The reaction O-H* + HfI4 → O-HfI3* + HI at a full inhibitor layer of (dimethylamino)trimethylsilane (bound by SiMe3(NMe2) + H* → SiC3H9* + C2H7N; 2.8 per nm²) on amorphous SiO2 film surface with an areal OH density of 4.1/nm² (cell footprint 1.45 nm², gas pressure set to 10 Pa) was studied in transition-state theory on HSE06-D3(BJ)//r2SCAN+rVV10 (remark: not checked against measurements; an unconfirmed saddle; one patch of a glass that a learned potential made; the slab has a lower form; with estimated vibrations), where its activation energy of the reaction from the adsorbed state, from the local Arrhenius slope at 250 °C equals 1.73 eV, its log10 of the forward rate constant from the adsorbed state (s⁻¹) at 250 °C equals -3.7, its log10(k_rev/s⁻¹) at 250 °C equals 9.4 and its log10 of the probability of reaction per gas-surface collision at 250 °C equals -16.1.